Computed values

When BaLu2ZnO5 in No. 71 is calculated with HSE06, the computed least direct gap is 4.50 eV, the density is 8.68 g/cm³ and the energy above competing phases is 67 meV/atom.